First-principles data

- B$_{2}$Co$_{2}$Y in Fddd, orthorhombic: SevenNet-l3i5 (machine-learned potential) bulk modulus 164 GPa
- N$_{3}$Nb$_{2}$Ti$_{2}$ in C2/m, monoclinic: MACE-MPA-0 (machine-learned potential) bulk modulus 245 GPa
- O$_{8}$PbRb$_{2}$Se$_{2}$ in R$\bar{3}$m, rhombohedral: MACE-MPA-0 (machine-learned potential) bulk modulus 29 GPa
- CsKS in R$\bar{3}$m, rhombohedral: PBEsol bulk modulus 17 GPa
- Ni$_{2}$Ti$_{3}$W in P4/mmm, tetragonal: PBEsol bulk modulus 179 GPa
- Cs$_{2}$Sb$_{2}$Sn in Ibam, orthorhombic: PET-OMAD-S (machine-learned potential) bulk modulus 13 GPa
- Cu$_{3}$NiY$_{4}$ in P4/mmm, tetragonal: PET-OMat-S (machine-learned potential) bulk modulus 72 GPa
- Pt2Ge3SeTe4 in Imm2: PBEsol bulk modulus 81 GPa
- NaLi2Zr3Rh3Sn3 in Imm2: MACE-MPA-0 (machine-learned potential) bulk modulus 125 GPa
- MgGeN2 in R3m: PBEsol bulk modulus 138 GPa
- PbPtS$_{2}$Se$_{2}$ in Imm2, orthorhombic: PBEsol bulk modulus 32 GPa
- Cd$_{2}$InKSe$_{3}$Te in Cm, monoclinic: PBEsol bulk modulus 20 GPa
- ordered Hg$_{0.5}$Zn$_{0.5}$S in Pna2$_{1}$, orthorhombic: PET-MAD-S 1.6 (machine-learned potential) bulk modulus 64 GPa
- Br$_{2}$ISc in C2/m, monoclinic: PET-OMat-S+D3(BJ) (machine-learned potential) bulk modulus 16 GPa
- ordered Cd$_{0.4}$Zn$_{0.6}$S$_{0.6}$Se$_{0.4}$ in Imm2, orthorhombic: MACE-MPA-0+D3(BJ) (machine-learned potential) bulk modulus 63 GPa
- Ni$_{2}$PtZn$_{3}$Zr$_{3}$ in P$\bar{6}$2m, hexagonal: PET-OMat-S (machine-learned potential) bulk modulus 134 GPa
- Ga$_{2}$O$_{11}$Si$_{4}$ in P$\bar{1}$, triclinic: rVV10 bulk modulus 64 GPa
- Al3NP2 in Imm2: SevenNet-0+D3(BJ) (machine-learned potential) bulk modulus 97 GPa
- NbSn$_{2}$Te$_{6}$ in C2/m, monoclinic: rVV10 bulk modulus 35 GPa
- Cs4H4TeSSe2 in Cm: HSE06 (remark: doubtful: it relaxed to a cell whose proportions differ from the given one's by over 8%) bulk modulus 9 GPa
- FeHf$_{5}$S$_{6}$ in P$\bar{3}$1m, trigonal: PET-OMat-S (machine-learned potential) (remark: not the ground state) bulk modulus 134 GPa
- TiRhCu in I4mm: MACE-MPA-0 (machine-learned potential) (remark: doubtful: the cell is unstable against strain in DFT) bulk modulus 163 GPa
- HfZr2S3Se3 in P3m1: rVV10 bulk modulus 37 GPa
- GaLaNiPt in R3m, rhombohedral: PET-OMat-S (machine-learned potential) bulk modulus 86 GPa
- ordered Mo$_{0.5}$W$_{1.5}$Ta in P2/m, monoclinic: PBEsol bulk modulus 278 GPa
- MoN$_{3}$Y in Cmcm, orthorhombic: PBEsol bulk modulus 154 GPa
- GaPt$_{2}$Ti$_{3}$ in P4/mmm, tetragonal: optB88-vdW bulk modulus 165 GPa
- CuIr$_{3}$Sr$_{2}$ in R$\bar{3}$m, rhombohedral: PBEsol bulk modulus 138 GPa
- NiCuIn4 in P4/mmm: HSE06 bulk modulus 76 GPa
- Ti4Rh3Au5 in C2/m: PET-OMat-S (machine-learned potential) bulk modulus 160 GPa
- BiIn$_{2}$Te in R$\bar{3}$m, rhombohedral: PET-OMat-S (machine-learned potential) bulk modulus 42 GPa
- CuIrSn$_{4}$ in P4/mmm, tetragonal: PBEsol bulk modulus 97 GPa